Calculated properties

Within r2SCAN+D3(BJ), Br14 C22 in C2/m is found to have a mean first-shell distance at the Br site of 1.875 angstrom. Br4 C1 in C2/c was studied in r2SCAN+D3(BJ), where its mean first-shell distance at the Br site equals 1.945 angstrom.